Bi_Te defect in a free-standing 2H-MoTe2 monolayer; rev-vdW-DF2 (remark: a lower bound, as the guest's own compounds aren't counted; not checked against measurements); ΔH_f(q = 0), Mo-rich, Bi referenced to its elemental solid: 1.19 eV; ΔH_f(q = 0), Te-rich, Bi referenced to its elemental solid: 1.45 eV